- AgPdCl2F4 (P-1, #2): r2SCAN 11 component of the elastic stiffness tensor in Voigt notation 49.7 GPa, 12 component of the elastic stiffness tensor in Voigt notation 20.2 GPa, 13 component of the elastic stiffness tensor in Voigt notation 30.0 GPa, 22 component of the elastic stiffness tensor in Voigt notation 62.1 GPa, 23 component of the elastic stiffness tensor in Voigt notation 43.7 GPa, 33 component of the elastic stiffness tensor in Voigt notation 64.3 GPa